Within LDA, Pt5SbSi (P4/mmm) is found to have a formation energy of -0.4 eV/atom.
Within MACE-MPA-0 (machine-learned potential), Ga3 In2 N9 Sc3 Y1 (P31m) is found to have a formation energy of -0.8 eV/atom.